Calculated properties

Crystal  Symmetry  Theory  Formation energy [eV/atom]
AgMgLiC4  C2  DFT (r2SCAN)  0.38
Ti5Fe3O12  P1  r2SCAN+U  -2.73